Simulation summary

V₄Ir₄Zn₃Cu [I4mm] / SevenNet-0 (machine-learned potential) / bulk modulus 196 GPa
Mg3HgS4 [P-43m] / r2SCAN / bulk modulus 60 GPa
SbGaCl₆ [R3̄] / r2SCAN / bulk modulus 30 GPa
Ga₅PAs₂Sb₂ [I4̄m2] / PET-OMAD-S+D3(BJ) (machine-learned potential) / bulk modulus 65 GPa